substrate-free HfO2 film 6 cation layers thick, cut parallel to the (101) plane of the tetragonal P42/nmc crystal, indexed on a 3.6 × 3.6 × 5.2 Å cell, with 2 H2O taken up on each face, doped with 1 Si for Hf per 45 Å² cell, dopants in the middle layers
functional: LDA on r²SCAN+rVV10 geometries
remark: not checked against measurements
energy to dissolve Si, consuming low cristobalite and producing monoclinic HfO2: 0.594 eV per Si